{"formula": "reaction Mo(CH2CHCH2)Cp(CO)2* → Mo(cyclo[CCHCHCHCH])(CH2CHCH2)(CO)2* + H* on Mo(110) precovered with 1.7 CH2CHCH2 per nm²", "case": "A = 1.75 nm²", "xc": "harmonic transition-state theory on RPBE//rev-vdW-DF2", "remark": "may be too fast, as any rise to the separated fragments isn't counted", "log10 of the reaction probability per collision from the gas (300 °C, if the layer doesn't block it)": -3.0}
{"formula": "N on O's site in amorphous In2O3", "case": "at an O site originally bonded to In at 2.09 Å, In at 2.10 Å, In at 2.17 Å", "xc": "HSE06 (relaxed in HSE06)", "remark": "a learned potential made the glass; not checked against measurements, and a related check on crystals missed; one site in one model", "transition level below conduction band (+1/0) [eV]": 1.08, "transition level below conduction band (0/-1) [eV]": -0.28, "transition level above valence band (+1/-1) [eV]": 1.61, "transition level above valence band (+1/0) [eV]": 0.94, "transition level above valence band (0/-1) [eV]": 2.29}